First-principles data

When CoGaGe [P4/nmm] is calculated with PBEsol, the atomic orbital magnetic moment (most magnetic element) is 0.027 μB, the Poisson's ratio ν$_{H}$ in the Hill approximation is 0.266, the speed of sound (longitudinal, polycrystalline) is 5.450 km/s, the S-wave velocity of the polycrystalline material is 3.079 km/s and the Debye temperature Θ$_{D}$ from the average sound velocity is 423.3 K.
When Mn3Sn [Fm-3m] (-4.5% uniaxial strain along [001]) is calculated with r²SCAN+rVV10 (remark: not the ground state; doubtful), the atomic orbital magnetic moment (most magnetic element) is 0.008 μB, the strain energy is 1.142 meV/atom and the σ$_{uniaxial}$ (tensile > 0) is -0.847 GPa.